Computed values

Within PET-MAD-S 1.6 (machine-learned potential), radium lutetium molybdenum oxide (Ra₂LuMoO₆) (Fm3̄m) is found to have a lowest optical phonon at the zone centre (negative if imaginary) of 98.27 cm⁻¹.

ScRh₄ intermetallic (I4/m) was studied in PBEsol, where its lowest optical phonon at the zone centre (negative if imaginary) equals 145.0 cm⁻¹.

Within PBEsol, La₂Au₂Ga intermetallic (P4/mbm) is found to have a lowest optical phonon at the zone centre (negative if imaginary) of 32.37 cm⁻¹.

Within PBEsol, Sr2Ag2NiO2Se2 (I4/mmm) is found to have a lowest optical phonon at the zone centre (negative if imaginary) of 45.47 cm⁻¹.